Computed values

RuAl [Pm-3m], Cu migration by the vacancy mechanism, on Ru's site, paired with a vacancy of Ru, rich limits set by the pure elements or spontaneous vacancies, ignoring other compounds / optB86b-vdW on r2SCAN geometries (remark: the same calculation in r2SCAN missed its lab check; an upper bound; diffusion in real samples may be far faster) / Q with thermal equilibrium vacancies (Ru-rich limit): 3.82 eV / Q with thermal equilibrium vacancies (Al-rich limit): 2.56 eV